Within MACE-MPA-0 (machine-learned potential), BaLa2Co (P-3m1) is found to have a bulk modulus of 20 GPa. CrRh2 (I4/mmm) was studied in PBEsol, where its bulk modulus equals 288 GPa. Ti3Rh6SnGe2 (Immm) was studied in PBEsol, where its bulk modulus equals 218 GPa. Within PET-OMat-S (machine-learned potential), ZrMnZn2Cu2 (Imm2) is found to have a bulk modulus of 105 GPa. Within PBEsol, ZnInAsTe (R3m) is found to have a bulk modulus of 52 GPa. Within PBEsol, SrMg2Sn2 (P4/nmm) is found to have a bulk modulus of 42 GPa. Within PBEsol, Ca2Pt3InAl4 (P-4m2) is found to have a bulk modulus of 100 GPa. Within PET-MAD-S 1.6 (machine-learned potential), Ca2Al3 (Fdd2) is found to have a bulk modulus of 43 GPa. Co2Pt2Cu3 (R3m) was studied in PET-OMat-S (machine-learned potential), where its bulk modulus equals 182 GPa. V2CoPd (P4/mmm) was studied in SevenNet-l3i5 (machine-learned potential), where its bulk modulus equals 194 GPa. Within PBEsol, A15 Nb3Ge (Pm-3n) is found to have a bulk modulus of 188 GPa. Within PBEsol, IrGa4Al (I4/mcm) is found to have a bulk modulus of 110 GPa.